DFT results

crystal, symmetry, functional, calculated energy gap [eV]
orthorhombic CaTl2Se2, Ibam, HSE06, 1.6